At the r2SCAN+rVV10//rev-vdW-DF2 level, Rh(CH2CHCHCH2)Cp adsorbed on Rh(211) precovered with 7.9 NH per nm² (surface cell area 1.78 nm²) (remark: the same calculation in rev-vdW-DF2 missed its lab check on clean surfaces; the slab's lower magnetic state isn't used) shows a formation energy (against Rh(CH2CHCHCH2)Cp(g)) of -1.19 eV.
According to rev-vdW-DF2, CH3CH2O on the (110) surface of molybdenum precovered with 8.9 chlorine atoms per nm² (surface cell area 1.12 nm²) (remark: this method missed its lab check on clean surfaces; the layer rearranges into a higher form than its reference, and a lower one may exist) has an E_f [CH4(g)/H2O(g)/H2(g) reference] of 1.02 eV and an adsorption energy relative to that on the clean surface (positive = destabilized) of 1.18 eV.
At the r2SCAN meta-GGA level, an N-vacancy defect near the interface of pseudomorphically strained Al0.5Ga0.5N on GaN(0001) (3.5 Å into the Al0.5Ga0.5N from interface 1, the Ga face, (0001), of GaN against Al0.5Ga0.5N, at a site bonded to 2 Al + 2 Ga, Fermi level at the VBM of GaN, against N2 molecules) (remark: one site in one model; not checked against measurements) shows a formation energy, charge state +3 of 2.38 eV, a formation energy, charge state +2 of 2.52 eV, a formation energy, charge state +1 of 2.54 eV, a formation energy, charge state 0 of 5.20 eV and a formation energy, charge state -1 of 8.24 eV.
According to HSE06 hybrid DFT, the Si vacancy (V_Si) near the SiO2/4H-SiC(1-100) interface (1.9 Å into the 4H-SiC from interface 1, at a site bonded to 4 C, Fermi level at the VBM of 4H-SiC, against Si) (remark: one site in one model; the defect moves or rebonds away from this site; a broken-symmetry spin state; not checked against measurements) has a formation energy, charge state 0 of 6.69 eV.
According to optB88-vdW//rev-vdW-DF2, CH3O adsorbed on the Ir(111) surface with 1.9 preadsorbed Cp ligands per nm² (surface cell area 1.61 nm²) (remark: the same calculation in rev-vdW-DF2 missed its lab check on clean surfaces; the layer has a lower arrangement that the search missed) has an E_f [CH4(g)/H2O(g)/H2(g) reference] of 0.99 eV.
At the r2SCAN+rVV10//rev-vdW-DF2 level, Ni(CH3N(CH3)CH2CHN(CH3)CH3)(ads) on NiAl(100) with outermost Al layer (remark: the same calculation in rev-vdW-DF2 missed its lab check) shows an energy of formation from Ni(s), CH4(g), NH3(g) and H2(g) of 4.34 eV.